1. ZrPt<sub>2</sub>Zn<sub>2</sub> [I4/mmm]: r2SCAN meta-GGA total DOS at the Fermi energy calculated with SOC 0.41 per eV per atom, atomization energy per atom with SOC 4.49 eV atom⁻¹
2. VMo<sub>2</sub>S<sub>4</sub> [C2/m]: r2SCAN meta-GGA modulus of rigidity (G) 70.0 GPa, Young's modulus 170 GPa, Poisson ratio 0.21, ρ 5.32 g/cc, bulk modulus (K) 96.1 GPa, universal anisotropic index 0.32
3. NaLi<sub>4</sub>Ag<sub>3</sub>F<sub>12</sub> [Im-3]: r2SCAN meta-GGA mean local plus induced spin moment per Ag atom 0.66 Bohr magnetons
4. Mg<sub>3</sub>AgZn [Cmcm]: r2SCAN meta-GGA (ρλ)_max (worst transport axis) 11.4 ×10⁻¹⁶ Ω m²
5. Li2SrOs2O7 [I4/mmm]: r2SCAN meta-GGA net magnetic moment μ 0.0 μB/atom
6. Cu7V6O19 [P-1]: r2SCAN+U Cu 3d orbital occupancy per atom 9.6, VBM-referenced center of mass of the occupied Cu 3d partial DOS -1.52 eV, V 3d orbital occupancy per atom 2.9, VBM-referenced center of mass of the occupied V 3d partial DOS -4.41 eV, O 2p orbital occupancy per atom 4.9, VBM-referenced center of mass of the occupied O 2p partial DOS -4.26 eV
7. trigonal KUTaS₆ [No. 149]: r2SCAN+SOC SOC-induced valence-band spin splitting 130 meV, spin splitting of the conduction band 22 meV, linear spin-splitting coefficient of the conduction band 0.08 eV Å
8. EuPt<sub>2</sub>H<sub>6</sub> [P4/mmm]: r2SCAN meta-GGA reflectance dip wavelength 390 nm, reflectivity at the dip wavelength 21 %
9. Eu<sub>3</sub>SnI<sub>8</sub> [R-3m]: r2SCAN+rVV10 zz component of the Sn electric-field-gradient tensor in its principal axis system 1.24 ×10²¹ V/m², Sn quadrupolar asymmetry parameter η<sub>Q</sub> 0.00
10. Ba2Au4Sn3Bi [P-4m2]: r2SCAN meta-GGA (ρλ)_max (worst transport axis) 42.5 ×10⁻¹⁶ Ω m²
11. In4SnS7 [Pmn21]: r2SCAN+rVV10 minimum indium–sulfur bond distance d<sub>min</sub> 2.40 Å, minimum tin–sulfur bond distance d<sub>min</sub> 2.66 Å
12. SrNpO<sub>2</sub>(SeO<sub>3</sub>)<sub>2</sub> [P-1]: HSE06 hybrid DFT largest unsigned sphere-projected magnetic moment among neptunium sites 0.80 Bohr magnetons
13. Sc<sub>5</sub>Al<sub>2</sub>As [I4/mcm]: r2SCAN meta-GGA minimum scandium–aluminum bond distance d<sub>min</sub> 2.80 Å, minimum scandium–arsenic bond distance d<sub>min</sub> 2.86 Å
14. Sr<sub>3</sub>In<sub>2</sub>Ge [Cmcm]: r2SCAN meta-GGA bulk modulus 33 GPa
15. La<sub>2</sub>RuIr<sub>3</sub> [P6<sub>3</sub>/mmc]: r2SCAN meta-GGA minimum ruthenium–iridium bond distance d<sub>min</sub> 2.71 Å, minimum lanthanum–iridium bond distance d<sub>min</sub> 3.16 Å
16. CaAu<sub>2</sub>F<sub>12</sub> [P-4m2]: r2SCAN+rVV10 splitting of the top two valence bands 0.00 eV
17. HoOCl [P4/nmm]: r2SCAN meta-GGA unsigned quadrupole coupling constant (QCC) of Cl 1.69 MHz, highest NQR transition frequency for Cl 0.845 MHz
18. B2 KCl: r2SCAN+rVV10 electron density-of-states effective mass 0.40 m0, conduction-band effective DOS at 300 K 6.3e+18 cm⁻³, CB1–CB2 separation 1.05 eV, hole effective mass m<sub>h</sub>* 1.5 m0, hole DOS mass m<sub>dh</sub> 4.8 m0, effective valence band density of states (300 K) 2.6e+20 cm⁻³
19. YbFe2O4 [C2/m]: r2SCAN+U μ_Yb 0.75 Bohr magnetons
20. AcFeIO<sub>6</sub> [P312]: r2SCAN meta-GGA valence-band separation E<sub>v1</sub> − E<sub>v2</sub> within the VBM spin channel 1.18 eV
21. Zr3RhIr2 [Immm]: r2SCAN meta-GGA Zr 4d orbital occupancy per atom 2.9, occupied Zr 4d band center relative to the Fermi level -2.85 eV, Rh 4d orbital occupancy per atom 8.3, occupied Rh 4d band center relative to the Fermi level -2.67 eV, Ir 5d orbital occupancy per atom 8.0, occupied Ir 5d band center relative to the Fermi level -3.23 eV
22. LaCu<sub>4</sub>Si<sub>2</sub> [Cmmm]: r2SCAN meta-GGA minimum copper–silicon bond distance d<sub>min</sub> 2.38 Å, minimum lanthanum–copper bond distance d<sub>min</sub> 3.18 Å
23. NaLiFe<sub>2</sub>Cl<sub>8</sub> [I-4m2]: r2SCAN+U+rVV10 cell volume per atom 25 Å^3/atom
24. Y<sub>4</sub>Zr<sub>3</sub>O<sub>12</sub> [P1]: HSE06 hybrid DFT calculated electronic band gap 5.9 eV